MoGaB$_4$ in Immm by r2SCAN meta-GGA → formation enthalpy 0.1 eV per atom
RuAgCu$_2$ in Pmm2 by r2SCAN+SOC → formation enthalpy 0.4 eV per atom